Computed values

| Formula | Symmetry | System | Method | Remark | Calculated band gap [eV] | experimental value |
|---|---|---|---|---|---|---|
| (010)-oriented RuTi2 surface | Cmcm | 13.2 Å thick | BEEF-vdW | - | 0.00 | - |
| (110)-oriented SnBeSb2 surface | I-42d | 19.2 Å thick | DFT (r2SCAN) | doubtful: the gap is so narrow that the bands may be crossed or inverted | 0.14 | - |
| ordered Mg0.25Cd0.75Se0.25Te0.75 | P3m1 | - | DFT (r2SCAN) | - | 1.04 | - |
| (010)-oriented Pt5Rh6Ta surface | Cmmm | 5.8 Å thick | mBEEF | - | 0.00 | - |
| Mg6Ba2Si3 | P-62m | - | DFT (LDA) | - | 0.00 | - |
| ordered Ba2SiTe2.5S1.5 | P1 | - | DFT (r2SCAN) | - | 2.17 | - |
| Sr4Ca2SSe3Te2 | C2/m | - | hybrid DFT (HSE06) | - | 2.65 | - |
| Al5RuTaTi | P4/mmm | - | hybrid DFT (HSE06) | - | 0.00 | - |
| RhCaP | P213 | - | hybrid DFT (HSE06) | - | 0.00 | - |
| AlTi3Rh6Ir6 | Fmm2 | - | vdW-DF3-opt1 | - | 0.00 | - |
| (100)-oriented InPtRhHf surface | I-4m2 | 8.4 Å thick | r2SCAN+SOC | - | 0.00 | - |
| MoIr | P4/mmm | - | LDA (VWN) | - | 0.00 | MoIr (Pmma): band gap = 0 eV (a metal, no gap) |
| (001)-oriented BiOsSe surface | P21/c | 12.0 Å thick | hybrid DFT (HSE06) | - | 0.00 | - |
| (001)-oriented InLa2 surface | Pnma | 14.6 Å thick | hybrid DFT (HSE06) | - | 0.00 | - |
| Sn4Ni3Pt2 | P3m1 | - | hybrid DFT (HSE06) | - | 0.00 | - |
| (11-20)-oriented Ni2Pt7 surface | P-31m | 9.4 Å thick | r2SCAN+rVV10 | - | 0.00 | - |